compound  symmetry  system  functional  volume [Å³ per atom]
MgGaAlSeS₂Te  P1  +0.8% biaxial strain in the (001) plane  LDA  24.4